Computed values

TiFeIrAl (F-43m), C on Al's site | r2SCAN with HSE06 band edges | zero-phonon energy for electron capture at a centre of charge +1 1.30 eV | Franck–Condon shift for electron capture at charge +1 0.16 eV | average vibrational quantum for electron capture by a centre of charge +1 23 meV | classical NMP barrier (e⁻ capture, initial charge state +1) 2.02 eV | vertical emission energy for radiative electron capture by the +1 state 1.14 eV | 300 K emission peak width (FWHM) for capture of a CBM electron by the +1 charge state 0.22 eV
YF3 (P63/m, #176), yttrium self-interstitial | HSE06 | (+2/+3) CTL above the VBM 7.95 eV | (+2/+3) CTL below the CBM 2.48 eV | (0/+2) CTL above the VBM 8.21 eV | (0/+2) CTL below the CBM 2.22 eV
4H-SiC (P63mc, #186), iron at the silicon position, 2b site (1/3, 2/3, 0.25) | r2SCAN with HSE06 band edges | zero-phonon energy for electron capture at a centre of charge +1 2.22 eV | Franck–Condon shift for electron capture at charge +1 0.23 eV | average vibrational quantum for electron capture by a centre of charge +1 85 meV | Huang–Rhys factor (lower bound) for electron capture in the +1 charge state 2.7 | classical NMP barrier (e⁻ capture, initial charge state +1) 4.26 eV | vertical emission energy for radiative electron capture by the +1 state 1.99 eV
Ru3Si (P4/mmm, #123), (100) surface plane, terminated by 2 Ru, with RuSi beneath | r2SCAN | work function Φ 4.25 eV